{"formula": "hexagonal NaCrTe₂(101̄2) surface", "sg": "P6₃/mmc", "xc": "r2SCAN meta-GGA", "surface formation energy [J/m2]": 0.41}
{"formula": "monoclinic Ni₂BeSi(010) surface", "sg": "P2₁", "case": "without spin polarization", "xc": "r2SCAN meta-GGA", "surface formation energy [J/m2]": 2.06}
{"formula": "rhombohedral CdTe(43̄1̄1) surface", "sg": "R3̄", "xc": "r²SCAN+rVV10", "surface formation energy [J/m2]": 0.29}
{"formula": "orthorhombic AgSbTeO₆(013) surface", "sg": "Imma", "xc": "r2SCAN meta-GGA", "remark": "may be polar", "surface formation energy [J/m2]": 1.09}
{"formula": "tetragonal GaGe₂Sb(114) surface", "sg": "I4̄2d", "xc": "r²SCAN+rVV10", "surface formation energy [J/m2]": 0.86}
{"formula": "tetragonal Mn₂CuAl(103) surface", "sg": "P4/mmm", "xc": "r2SCAN meta-GGA", "surface formation energy [J/m2]": 1.67}
{"formula": "tetragonal TiW₄Si₃(411) surface", "sg": "I4/mcm", "xc": "r2SCAN meta-GGA", "surface formation energy [J/m2]": 2.64}
{"formula": "La3Th9Sb13Te3", "sg": "R3", "case": "(12-32) surface", "xc": "r²SCAN+rVV10", "surface formation energy [J/m2]": 1.06}